Simulation summary

TiMo4S8Se2, neutral selenium antisite on the molybdenum site (site 3 of 4) in a sheet, 30-atom cell, from the pure elements by r2SCAN+SOC (remark: doubtful: it includes the strain energy of another functional's geometry) -> defect formation enthalpy ΔHf 6.18 eV
Cd5Zn3S7Se in No. 156, neutral selenium antisite on the sulfur site (site 7 of 7), 48-atom cell, from the pure elements by r2SCAN+D4 (remark: doubtful: it includes the strain energy of another functional's geometry) -> defect formation enthalpy ΔHf 0.22 eV
La3Te2S in No. 164, neutral lanthanum vacancy (next to 6 Te), 24-atom cell, from the pure elements by r2SCAN+SOC (remark: doubtful: it includes the strain energy of another functional's geometry) -> defect formation enthalpy ΔHf 1.37 eV
HfSnTe4 in No. 36, neutral tin vacancy, 36-atom cell, from the pure elements by rVV10 (remark: doubtful) -> defect formation enthalpy ΔHf 1.39 eV
Ga6AlAs4Sb3 in No. 8, neutral arsenic vacancy (site 1 of 4), 42-atom cell, from the pure elements by LDA (remark: doubtful: it includes the strain energy of another functional's geometry) -> defect formation enthalpy ΔHf 2.82 eV
V2MoSi in No. 131, neutral molybdenum vacancy, 32-atom cell, from the pure elements by r2SCAN+D3(BJ)-ATM (remark: doubtful: it includes the strain energy of another functional's geometry) -> defect formation enthalpy ΔHf 2.85 eV
Ba2RhIr3Sn4 in P-4m2, neutral Rh-on-Sn antisite (site 1 of 3), 30-atom cell, from the pure elements by SevenNet-l3i5 (machine-learned potential) -> defect formation enthalpy ΔHf 1.35 eV
IrPt7 in No. 225, neutral platinum vacancy (next to 12 Pt), 32-atom cell, Pt-rich by PET-OMAD-S (machine-learned potential) -> defect formation enthalpy ΔHf 0.71 eV
Hf3NbC2Si2 in No. 156, neutral hafnium antisite on the niobium site, 32-atom cell, from the pure elements by PET-OMat-S (machine-learned potential) -> defect formation enthalpy ΔHf -0.46 eV
Zr4Co7Ge6 in No. 229, neutral germanium vacancy, 34-atom cell, from the pure elements by HSE06 (remark: doubtful: it includes the strain energy of another functional's geometry) -> defect formation enthalpy ΔHf 2.93 eV
CrAg7 in No. 225, neutral silver vacancy (next to 12 Ag), 32-atom cell, Cr-rich by PBEsol -> defect formation enthalpy ΔHf 1.21 eV
ScNi4Ga in No. 216, neutral nickel vacancy, 24-atom cell, from the pure elements by r2SCAN -> defect formation enthalpy ΔHf 1.37 eV